Computed values

Eliashberg theory (on r²SCAN's linear response, with PBEsol's spin-orbit correction) gives Cd₂Pt₆B [Fm3̄m] a γ (r2SCAN, with SOC correction if any) of 13.42 mJ/(mol K²), an anisotropic Eliashberg Tc (r2SCAN, with any spin-orbit correction) of 0.0 K, a λep (r2SCAN, with any SOC correction) of 0.24, a Tc from the isotropic Eliashberg equations using r2SCAN with any SOC correction applied of 0.0 K, a twice the first moment of the Eliashberg function α²F(ω) of 80 meV² and a r2SCAN logarithmically averaged phonon energy ħω_log, with the spin-orbit coupling correction if any of 10.2 meV.

r²SCAN with the coupling to phonons gives Ru₂Sc₃Li [P4/mmm] a γ (r2SCAN, with SOC correction if any) of 8.67 mJ/(mol K²).

r²SCAN with the coupling to phonons predicts that NiHo₂Si [Amm2] (spin-orbit: if heavy) has a γ (r2SCAN, with SOC correction if any) of 7.00 mJ/(mol K²).

Eliashberg theory (on r²SCAN's linear response, with PBEsol's spin-orbit correction) gives Pt₃Te₈ [R3̄] a γ (r2SCAN, with SOC correction if any) of 11.11 mJ/(mol K²), an anisotropic Eliashberg Tc (r2SCAN, with any spin-orbit correction) of 1.0 K, a λep (r2SCAN, with any SOC correction) of 0.51, a Tc from the isotropic Eliashberg equations using r2SCAN with any SOC correction applied of 0.8 K, a clean-limit λL (r2SCAN, SOC-corrected where applicable) of 157 nm and a r2SCAN superconducting coherence length in the clean limit, including any spin-orbit correction of 345 nm.